trigonal CaPtWO6 in P312, trigonal
functional: PBEsol
elastic constant C13: 75.07 GPa
elastic constant C33: 106.0 GPa
elastic constant C44: 43.28 GPa
Poisson's ratio (Hill average): 0.321
longitudinal speed of sound in a polycrystal: 4.718 km/s
transverse speed of sound in a polycrystal: 2.423 km/s

rhombohedral CaZnAl2 in R-3m, rhombohedral
functional: PBEsol
elastic constant C13: 29.50 GPa
elastic constant C33: 57.07 GPa
elastic constant C44: 31.50 GPa
Drude plasma energy (mean over directions): 5.021 eV
Drude plasma energy (in the basal plane): 5.168 eV
Drude plasma energy (along c): 4.711 eV

Eu2PdCuP2 in P-6m2
functional: PBEsol
elastic constant C13: 54.97 GPa
elastic constant C33: 106.1 GPa
elastic constant C44: 48.93 GPa
largest spin moment on one atom: 6.681 μB
Poisson's ratio (Hill average): 0.268
longitudinal speed of sound in a polycrystal: 4.501 km/s

Mg2PtPd in P4/mmm
functional: PBEsol
elastic constant C13: 106.6 GPa
elastic constant C33: 141.7 GPa
elastic constant C44: 80.03 GPa
Poisson's ratio (Hill average): 0.308
longitudinal speed of sound in a polycrystal: 4.519 km/s
transverse speed of sound in a polycrystal: 2.380 km/s

tetragonal ZrRh2Ga in I4/mmm, tetragonal
functional: HSE06
elastic constant C13: 163.4 GPa
elastic constant C33: 284.4 GPa
elastic constant C44: 92.09 GPa
Poisson's ratio (Hill average): 0.323
longitudinal speed of sound in a polycrystal: 5.582 km/s
transverse speed of sound in a polycrystal: 2.854 km/s

trigonal Ga2BP3 in P3m1, trigonal
functional: PBEsol
elastic constant C13: 49.18 GPa
elastic constant C33: 240.2 GPa
elastic constant C44: 59.04 GPa
Poisson's ratio (Hill average): 0.235
Vickers hardness (empirical estimate): 9.832 GPa
longitudinal speed of sound in a polycrystal: 6.916 km/s

tetragonal ordered Mg0.8Zn0.2Te in I-4m2, tetragonal
functional: PBEsol
elastic constant C13: 33.25 GPa
elastic constant C33: 50.94 GPa
elastic constant C44: 17.67 GPa
Poisson's ratio (Hill average): 0.346
longitudinal speed of sound in a polycrystal: 3.704 km/s
transverse speed of sound in a polycrystal: 1.796 km/s

rhombohedral NaLaTe2 in R3m, rhombohedral
functional: PBEsol
elastic constant C13: 15.84 GPa
elastic constant C33: 48.66 GPa
elastic constant C44: 5.24 GPa
Poisson's ratio (Hill average): 0.334
longitudinal speed of sound in a polycrystal: 2.911 km/s
transverse speed of sound in a polycrystal: 1.453 km/s

ZrAgZnIn in P4mm
functional: PBEsol
elastic constant C13: 89.68 GPa
elastic constant C33: 134.9 GPa
elastic constant C44: 61.75 GPa
Poisson's ratio (Hill average): 0.325
longitudinal speed of sound in a polycrystal: 4.309 km/s
transverse speed of sound in a polycrystal: 2.196 km/s

rhombohedral HgHfF6 in R-3, rhombohedral
functional: r²SCAN
remark: doubtful: it relaxed to a cell whose proportions differ from the given one's by over 8%
elastic constant C13: 16.70 GPa
elastic constant C33: 40.98 GPa
elastic constant C44: 21.30 GPa
Poisson's ratio (Hill average): 0.232
longitudinal speed of sound in a polycrystal: 2.112 km/s
transverse speed of sound in a polycrystal: 1.248 km/s

rhombohedral Lu2Sc3In2N7 in R3m, rhombohedral
functional: PBEsol
elastic constant C13: 98.31 GPa
elastic constant C33: 373.3 GPa
elastic constant C44: 103.2 GPa
Poisson's ratio (Hill average): 0.240
longitudinal speed of sound in a polycrystal: 6.708 km/s
transverse speed of sound in a polycrystal: 3.922 km/s

rhombohedral Ga2ZnGeO6 in R3, rhombohedral
functional: PBEsol
elastic constant C13: 117.8 GPa
elastic constant C33: 319.7 GPa
elastic constant C44: 62.17 GPa
Poisson's ratio (Hill average): 0.326
longitudinal speed of sound in a polycrystal: 7.031 km/s
transverse speed of sound in a polycrystal: 3.574 km/s

tetragonal ordered Cs0.5Rb0.5LiS in P4mm, tetragonal
functional: PBEsol
elastic constant C13: 15.54 GPa
elastic constant C33: 28.68 GPa
elastic constant C44: 12.37 GPa
Poisson's ratio (Hill average): 0.235
longitudinal speed of sound in a polycrystal: 3.551 km/s
transverse speed of sound in a polycrystal: 2.090 km/s

rhombohedral ordered Ba0.5Sr0.5F in R-3m, rhombohedral
functional: PBEsol
elastic constant C13: 23.93 GPa
elastic constant C33: 64.20 GPa
elastic constant C44: 16.88 GPa
Poisson's ratio (Hill average): 0.311
longitudinal speed of sound in a polycrystal: 3.856 km/s
transverse speed of sound in a polycrystal: 2.020 km/s

rhombohedral MgBe4S2Se3 in R3m, rhombohedral
functional: PBEsol
elastic constant C13: 37.83 GPa
elastic constant C33: 166.1 GPa
elastic constant C44: 25.64 GPa
Poisson's ratio (Hill average): 0.286
longitudinal speed of sound in a polycrystal: 6.043 km/s
transverse speed of sound in a polycrystal: 3.310 km/s

tetragonal CsNa2BN2 in I4/mmm, tetragonal
functional: PBEsol
elastic constant C13: 30.25 GPa
elastic constant C33: 64.28 GPa
elastic constant C44: 16.82 GPa
Poisson's ratio (Hill average): 0.293
longitudinal speed of sound in a polycrystal: 4.431 km/s
transverse speed of sound in a polycrystal: 2.399 km/s